Simulation summary

Q: What does r2SCAN give for AgScS2 (space group P3m1, no. 156)?
A: The bulk modulus is 74 GPa.

Q: What does PBEsol give for Ti5SnTe3 (space group Cm, no. 8)?
A: The volume is 20.6 Å³/atom.